Calculated properties

crystal  system  theory  remark  result
amorphous MoO3, OH coverage 4.1 nm⁻² (native MoOx model)  reaction MoCl5 → MoCl4* + Cl* at a full inhibitor layer of aniline (bound by aniline + OH* → C6H6N* + H2O; 2.7 per nm²), less one molecule per cell,, 1.46 nm² periodic slab, gas held at 10 Pa  transition-state theory on optB88-vdW//r2SCAN+rVV10  not checked against measurements; a structure isn't fully relaxed; from a constrained structure, not a true saddle; its electronic state is in doubt; one patch of a glass that a learned potential made; the product can fall back, so it assumes a further step that takes 1 s; with estimated vibrations  base-10 logarithm of the per-site net rate in s⁻¹ at 250 °C, assuming no competing reactions -3.0; base-10 logarithm of the per-site net rate in s⁻¹ at 400 °C, assuming no competing reactions -2.7; base-10 logarithm of the per-site net rate in s⁻¹ at 550 °C, assuming no competing reactions -4.5
amorphous InGaZnO4  11 non-hydroxyl O atoms (those within 4 Å of the defect) at interstitial H (charge +1; as a hydroxyl; nearest metals Zn at 2.3 Å, Zn at 2.3 Å, Zn at 2.6 Å, Zn at 2.6 Å and In at 2.8 Å)  DFT (r2SCAN)  not checked against measurements; a learned potential made the glass; without the cell's charged background, about 0.2 eV higher per unit of positive charge  average defect-induced change in the initial-state O 1s binding energy of the same atoms 0.08 eV